crystal & system & functional & remark & reaction energy from separated reactants to separated products [eV] & energy change on forming the adsorbed products from the separated reactants [eV] \\
\hline
Si(110), with one H on each top Si atom & etch step (*Si)(*SiH)2Si• + Cl2(g) → (*Si)(*SiH)2SiCl + Cl(g) (the dangling bond taking Cl from Cl2), 1.25 nm² cell & r²SCAN+rVV10 & not checked against measurements; other bonds change too; without the halogen atom's spin-orbit coupling & -1.66 & -3.38 \\